* In4P3As (space group R3m), (11-20) surface, 8.4 Å film: GGA-PBEsol electron affinity (EA) 4.00 eV
* Y5Rh2Ag (space group Fmmm), Cu_Ag defect, sublattice concentration 1/4: vdW-DF3-opt1 (remark: doubtful: it includes the strain energy of another functional's geometry) energy of substitution 0.50 eV
* tetragonal NbIr (space group P4/mmm, no. 123), Bi on the Ir site, 1 in 16: r²SCAN lattice parameter a 2.861 angstrom, unit-cell parameter c 3.937 angstrom, ⟨dNN⟩ (dopant site, 12-fold coordination) 2.941 angstrom, volume change per atom 1.736 %
* Sc2WBiO8 (space group Cmmm), N_O defect (next to 2 Sc and 1 W), sublattice concentration 1/16: PBEsol+D3(BJ)-ATM N(E) within ~0.4 eV of EF 0.149 states/eV per atom
* InGa2AlO6 (space group C2/c), (001) facet, 5.2-Å-thick slab: LDA theoretical direct band gap 1.700 eV
* Ga5Al2N7 (space group Imm2): PET-OMat-S (machine-learned potential) K0 173 GPa
* NbCo2Al3 (space group P4/mmm): r²SCAN lattice parameter a 2.839 angstrom, unit-cell parameter c 9.687 angstrom
* Co2Ni2Cu (space group P-3m1): PET-OMat-S (machine-learned potential) stiffness matrix element C44 71.64 GPa, Poisson's ratio (Hill) 0.287, longitudinal wave velocity of the polycrystalline aggregate 5.640 km/s, speed of sound (shear waves, polycrystal) 3.084 km/s, elastic-constant Debye temperature TD 460.9 K
* MgZrPd2 (space group P4/mmm), (110) facet, 4.5-Å-thick slab: HSE06 (remark: doubtful) electron work function 3.66 eV
* ScHf2Zr3N6 (space group C2/m), (010) surface, 9.6 Å film: SOGGA (remark: doubtful: it includes the strain energy of another functional's geometry) surface energy 3.23 J/m^2
* HfCo2B2 (space group I4/mmm), (100) facet, 6.8-Å-thick slab: HSE06 (remark: doubtful: it includes the strain energy of another functional's geometry) surface energy 3.53 J/m^2
* TiVInC (space group P-3m1), neutral v_Ti defect, 32 atoms per supercell: r²SCAN mean outward relaxation of the nearest neighbours around the defect 0.087 angstrom, maximum atomic displacement in the host lattice 0.087 angstrom
* MgY2Te4 (space group I41/amd), Se_Te defect, sublattice concentration 1/16: r²SCAN energy of substitution -0.73 eV
* VMn3Te8 (space group R-3m), 2D slab, number of layers: 1: r2SCAN+rVV10 energy of cleavage 0.38 J/m^2
* Ca2NBr (space group R-3m): r²SCAN enthalpy of formation -1.70 eV atom⁻¹
* Sc2InAlN4 (space group P4/mmm): GGA-PBEsol volume 11.0 Å3/atom
* akimotoite (MgSiO3) (space group R-3), Rh_Mg defect, sublattice concentration 1/14: AK13 net spin magnetic moment per cell 0.998 μB
* Sr2N2I (space group C2/c), P_N defect, sublattice concentration 1/12: r²SCAN N(E) within ~0.4 eV of EF 0.401 states/eV per atom
* KHgC2N2I (space group Cmcm), Ga_Hg defect, sublattice concentration 1/6: GGA-PBEsol energy of substitution 0.50 eV
* Hf4Ta3MoNb4 (space group I4mm): GGA-PBEsol volume 18.6 Å3/atom
* PbGeAs4Te8 (space group Cm): PET-OMat-S (machine-learned potential) (remark: doubtful: it includes the strain energy of another functional's geometry) enthalpy of formation -0.06 eV atom⁻¹
* Na2LaSbTe4 (space group P2/m): PET-OMAD-S (machine-learned potential) K0 31 GPa
* La2Ni3P4 (space group P-4m2), neutral V_P defect (3-fold site), 36-atom cell, chemical potentials of the pure elements: GAM (remark: doubtful: it includes the strain energy of another functional's geometry) formation enthalpy 1.16 eV
* La3Ti2N6 (space group I4/mmm): GGA-PBEsol lowest optical-branch frequency at the BZ center (negative for an imaginary mode) 86.57 1/cm
* Ba2Cu3BiO6 (space group P4/mmm), (101) surface, 3.7 Å film: GGA-PBEsol surface energy 0.81 J/m^2
* Pd9Ni2Au (space group P4/mmm), neutral Pd_Au defect, 48 atoms per supercell: r²SCAN N(E) within ~0.4 eV of EF 1.158 states/eV per atom, spin polarization near EF -50.10 %, net spin magnetic moment per cell 20.61 μB, largest atomic spin magnetic moment 1.112 μB
* cubic CaSiO3 perovskite, Sr_Ca defect, 25% Sr substitution: DD-RSH-CAM theoretical maximum gap around the Fermi energy 7.352 eV, theoretical HOMO-LUMO gap 7.352 eV
* Sr2PdGa10 (space group I4/mmm), (101) facet, 8.6-Å-thick slab: SG4 N(E) within ~0.2 eV of EF 0.431 states/eV per atom
* Hf2AlN (space group R-3m): optB86b-vdW N(E) within ~0.4 eV of EF 0.350 states/eV per atom
* Y3FeAg (space group P21/m): HSE06 N(E) within ~0.2 eV of EF 0.741 states/eV per atom
* Hg4SSeTe2 (space group I-42m), neutral V_Te defect, 32 atoms per supercell: r²SCAN theoretical HOMO-LUMO gap 0.127 eV
* KLa2TaO6 (space group C2/m), F substituting for O (site 1 of 4), 1 in 24: GGA-PBEsol net spin magnetic moment per cell 1 μB, largest atomic spin magnetic moment 0.046 μB